Simulation summary

According to DFT-HSE06, HfSn2N4 (P21/m) has a computed band gap of 2.06 eV.

At the mBJ level, the point defect As_N in anti-ReO3 cuprous nitride (1 in 8) shows a computed gap between filled and empty levels of 0.086 eV.

At the DFT-PBEsol level, the point defect P_B in chromium monoboride (Cmcm) (1 in 12) shows a density of states within about 0.4 eV of the Fermi level of 0.687 states/eV per atom.

According to DFT-PBE, the (010) surface of FeNiB2 (Amm2) (7.3 Å film) has a density of states within about 0.2 eV of the Fermi level of 0.552 states/eV per atom, a spin polarisation near the Fermi level of -14.86 % and a largest spin moment on one atom of 2.115 μB.

At the DFT-PBEsol level, GeSi2N4 (I-42d) (remark: doubtful) shows a formation energy of -0.84 eV per atom.

According to DFT-PBE, the (001) surface of NaSi2 (P4132) (4.8 Å film) has a computed band gap of 0.00 eV.

According to PET-OMat-S (machine-learned potential), Zr2RuFeSe2 (R3m) has a lowest optical phonon at the zone centre (negative if imaginary) of 117.4 cm⁻¹.

According to SevenNet-l3i5 (machine-learned potential), Al6C3SeS2 (P31m) has a volume of 16.4 Å³ per atom.

At the PET-OMat-S (machine-learned potential) level, NiCu3 (Pmmm) shows a volume of 11.5 Å³ per atom.

At the DFT-PBEsol level, wolframite-type scandium orthotantalate (P2/c) shows a volume of 11.6 Å³ per atom.

According to DFT-HSE06, the (010) surface of La3LuO6 (Cm) (5.8 Å film) (remark: doubtful: the cell's symmetry or starting geometry may have kept it from a lower structure) has a computed smallest direct gap of 3.570 eV.

According to DFT (LDA), the neutral point defect W_S in 2H-tungsten disulphide (P63/mmc) (24-atom cell, S-rich) (remark: doubtful: it includes the strain energy of another functional's geometry) has a formation energy of 10.19 eV.

According to rVV10, Ge4STe2Se (Pm) has a bulk modulus of 27 GPa.

At the DFT-r2SCAN level, Sb substituting for Si in Mg2SnSiO6 (R3) (1 in 4) shows a net spin moment of the cell of 1 μB and a largest spin moment on one atom of 0.145 μB.

At the PET-MAD-S 1.6 (machine-learned potential) level, Sn5Si2Ge (I-42m) shows a shear modulus (Hill average) of 25.12 GPa, a Young's modulus (Hill average) of 64.63 GPa, a highest zone-centre vibration of the computed cell of 317.1 cm⁻¹, an energy of mixing from SiGe3 and Sn3Si in the P-4m2 structure of 9.451 meV/atom, a Poisson's ratio (Hill average) of 0.286 and a Vickers hardness (empirical estimate) of 3.793 GPa.

According to DFT-PBEsol, the (100) surface of RuAuGe2 (Pmn21) (7.3 Å film) has a surface energy of 1.39 J/m².

At the optB88-vdW level, the (100) surface of marcasite-type copper diselenide (5.0 Å film) shows a density of states within about 0.2 eV of the Fermi level of 0.593 states/eV per atom.

According to SevenNet-0 (machine-learned potential), magnesia (Fm-3m) has a highest zone-centre vibration of the computed cell of 485.3 cm⁻¹.

According to PET-OMat-S+D3(BJ) (machine-learned potential), a sheet of In4S3Te3 (Cm) (2 layers) has a cleavage energy of 0.37 J/m².

According to DFT-PBEsol, the (001) surface of caesium iodide (Fm-3m) (7.6 Å film) has an ionization potential of 5.48 eV. Experimentally, CsI (Pm-3m) has an ionisation energy of 6.45 eV (photoelectric threshold).

According to DFT (LDA), the point defect Cl_Se in a sheet of MoSSe (8.33% Cl) has a computed widest gap near the Fermi level of 1.304 eV and a computed gap between filled and empty levels of 0.000 eV.

According to DFT-PBEsol, a (11-20) slab of nickel monotelluride (about 8 Å thick, with S for the outermost Te) has a mean distance to the nearest neighbour of 2.375 Å, a height between the outermost atoms of 5.444 Å and a distance from a replaced site to the nearest atom of the rest of the film of 2.225 Å.

According to DFT-PBE, the (11-20) surface of lithium bismuthate (R-3c) (10.9 Å film) has an ionization potential of 7.32 eV.

According to DFT-PBE, the (11-20) surface of CoPdNi (P3m1) (6.6 Å film) has a mean distance to the nearest neighbour of 2.429 Å, a distance between the film's outermost nuclei of 5.510 Å and a shortest distance between two atoms of 2.342 Å.

According to PBE0@PBE, the (010) surface of SiGe (Cm) (3.9 Å film, hydrogen-capped) has an ionization potential of 5.78 eV.

According to DFT-PBEsol, HfZr2VN4 (Cmmm) has a formation energy of -1.66 eV per atom.

At the DFT-PBE level, the (110) surface of SmCd (Pm-3m) (5.5 Å film) shows a mean distance to the nearest neighbour of 3.280 Å, a distance between the film's outermost nuclei of 2.719 Å and a shortest distance between two atoms of 3.280 Å.

At the PET-OMat-S (machine-learned potential) level, the (0001) surface of Li2MgPb (P63/mmc) (17.3 Å film) shows a surface energy of 0.26 J/m².

At the PBE+D3(BJ) level, a 2D form of ZrSnSe2S2 (P2/m) (1 layer) shows a mean distance to the nearest neighbour of 2.584 Å, a height between the outermost atoms of 3.140 Å, a lattice constant a of 3.674 Å and a lattice constant b of 6.590 Å.

At the r²SCAN+rVV10 level, the point defect Cd_In (next to 3 In and 11 Li) in Li5In4 (P-3m1) (1 in 16) shows a density of states within about 0.4 eV of the Fermi level of 0.179 states/eV per atom.

According to WC, the (001) surface of NiCr2Te4 (C2/m) (11.9 Å film) has a net magnetic moment of 0.88 μB per atom.

According to DFT-PBEsol, the (110) surface of elemental selenium (Pbam) (14.5 Å film) (remark: doubtful: differences from other cells or methods may come from unequal k-meshes, smearings or other settings) has a surface energy of 0.12 J/m². In experiments on Se (P3121), the mean surface energy is 0.291 J/m² (sessile drop).